{"formula": "Hf₂RuGe₂", "sg": "P4/mbm", "case": "neutral hafnium vacancy (V_{Hf}), 30-atom cell, from the pure elements", "xc": "HSE06", "remark": "doubtful: it includes the strain energy of another functional's geometry", "formation energy [eV]": 3.33}
{"formula": "Sc5SiSeS4", "sg": "C2/m", "xc": "MACE-MPA-0 (machine-learned potential)", "transverse speed of sound in a polycrystal [km/s]": 3.821, "elastic Debye temperature [K]": 462.0}